Calculated properties

1. amorphous InGaZnO4 of low density (5.24 g/cm³), O atom (bonded to 2 In and 1 Ga at 1.82 to 2.44 Å), defect-free, quenched sample 4: HSE06 on r2SCAN geometries (remark: such values missed their lab check; a learned potential made the glass) nuclear quadrupole coupling constant C_Q of ¹⁷O 6.23 MHz
2. hafnium oxide (HfO₂) (space group Pca2₁), C_O, global-minimum configuration found for each charge state: DD-r2SCAN (remark: not checked against measurements) charge-state +1 relaxation volume, Fermi level pinned to the valence band edge 3.5 Å3, relaxation volume ΔV_rel of the +1 charge state, Fermi energy at the conduction band edge 5.3 Å3
3. a-SiO₂ with an OH site density of 4.1 sites/nm², reaction [C2H3O2]* + MoF6 → F* + [C2H3O2]MoF5 at a full inhibitor layer of acetic acid (bound by AcOH + OH* → C2H3O2* + H2O; 3.4 per nm²), surface cell area 1.45 nm²: optB88-vdW//r2SCAN+rVV10 (remark: not checked against measurements; an unconfirmed saddle; one patch of a glass that a learned potential made; the slab has a lower form) saddle-point energy relative to the isolated reactants 0.82 eV, ETS − EIS, with the adsorbed state as initial state (IS) 1.26 eV
4. reaction Ru(dmbd)(CO)3* → Ru(CO)3* + dmbd* on Ru(0001) precovered with 3.8 NH per nm², 1.59 nm² cell, dmbd: 2,3-dimethylbutadiene: harmonic transition-state theory on optB88-vdW//rev-vdW-DF2 (remark: the same calculation in rev-vdW-DF2 missed its lab check on clean surfaces' barriers; a lower path may have been missed; only an estimate, as no saddle converged; may be too fast, as any rise to the separated fragments isn't counted) log₁₀ of the forward rate constant kf (s⁻¹) at 200 °C -5.0, log₁₀ of the forward rate constant kf (s⁻¹) at 300 °C -1.8, log₁₀ of the forward rate constant kf (s⁻¹) at 400 °C 0.5, log10 of the reactive sticking coefficient at 300 °C, neglecting site blocking by the layer 0.0
5. zirconium monosilicide (ZrSi) (space group Cmcm), silicon-on-zirconium-site plus zirconium monovacancy pair: RPBE (remark: the same calculation in r2SCAN missed its lab check on diffusion in compounds; a lower path may exist) a-axis diffusion barrier 2.56 eV, total activation enthalpy of diffusion along [100], ΔHf + ΔHm, at stoichiometry and 300 °C 7.38 eV, diffusion barrier along [100] with the lowest metastable state along the pathway as the energy zero 2.49 eV, activation energy for migration along [010] 3.08 eV, activation energy Q for diffusion ∥ b, defect formation energy plus migration barrier, stoichiometric compound at 300 °C 7.89 eV, migration barrier along the b axis relative to the lowest metastable state on the path 3.00 eV
6. reaction Mo((CH3)3CN)2(N(CH3)2)2(g) + 7/2 CH3OH(g) → Mo(s) + 4 HN(CH3)2(g) + 7/2 CO(g) + 4 CH4(g): r2SCAN+rVV10//rev-vdW-DF2 (remark: this method missed its lab check, putting depositions too far uphill) electronic reaction energy ΔEr 2.72 eV, reaction Gibbs energy at 200 °C with all gaseous species at partial pressures of 1 bar -2.63 eV, reaction Gibbs energy at 300 °C with all gaseous species at partial pressures of 1 bar -3.63 eV, reaction Gibbs energy at 400 °C with all gaseous species at partial pressures of 1 bar -4.62 eV
7. hydrogen-covered silicon (001) 2×1 surface, reaction Si2H6(g) + H* → Si2H5* + H2(g) (exchange with a surface group; the molecule's Si atom gives one of its own H atoms to the leaving group, and takes the surface's) at a surface Si atom, 2.36 nm² supercell: transition-state theory on ωB97M-V//r2SCAN+rVV10 (remark: not checked against measurements) log10 of the rate constant in s⁻¹ from the adsorbed state at 800 °C 3.3, log10 of the rate constant in s⁻¹ from the adsorbed state at 1000 °C 5.0
8. alpha-alumina (space group R3̄c), Hᵢ, charge 0, spin 1/2, about S6 symmetry, nucleus: Al with 6 O at 1.89 to 1.97 Å and 1 H at 1.93 Å, 1.93 Å from the atom with the most spin, mean of 2 alike: hybrid DFT (HSE06) (remark: this charge is never the stable one) ²⁷Al quadrupolar coupling constant 0.63 MHz, net spin within the atom's Voronoi cell 0.003 electrons, s-orbital spin population in the atom's PAW sphere -0.003 electrons, integrated d spin density inside the atomic PAW sphere 0.006 electrons
9. surface reaction CH₃C_ads → CH₃_ads + C_ads over Ir(211): rev-vdW-DF2 C–C separation in the transition state of the bond undergoing scission 2.02 Å, ν_imag of the transition state (magnitude, slab frozen) 462 1/cm, net charge on the adsorbate at the saddle point (Bader partitioning) -0.39 e, zero-point energy contribution to the forward activation barrier -0.08 eV
10. 2H-molybdenum diselenide, O_Se: r2SCAN+rVV10 with HSE06 band edges only stable charge state 0.00 e
11. W(CH₃)Cl₅* on W(110): rev-vdW-DF2 (remark: some starts fell apart, so it may be short-lived) d_max(W-Cl) within the adsorbate 2.61 Å
12. monoclinic zirconia, V_O, charge +1, spin 1/2, on the O site with 3 Zr at a mean 2.09 Å, about C1 symmetry, nucleus: Zr with 6 O at 2.04 to 2.26 Å, 3.47 Å from the atom with the most spin: DD-PBE0 on HSE06 geometries (remark: hardly checked against measurements for such a metal; much of the isotropic part may be the PAW potential's error; the isotropic part is numerically unsure by about 3 MHz; the orbital term is left out, and may be large; the isotropic part lacks core polarization) ⁹¹Zr isotropic hyperfine coupling constant -26.2 MHz
13. Pt + Bi system (two neutral atoms in free space), lowest-lying state found, measured from the free-atom dissociation limit: scalar-relativistic Hartree-Fock (remark: not checked against measurements) interaction potential at an internuclear distance of 0.45 Å 8370.3 eV, interaction potential at an internuclear distance of 0.5 Å 5835.8 eV, interaction potential at an internuclear distance of 0.6 Å 3088.8 eV, interaction potential at an internuclear distance of 0.7 Å 1758.2 eV, interaction potential at an internuclear distance of 0.8 Å 1042.4 eV, interaction potential at an internuclear distance of 0.9 Å 640.0 eV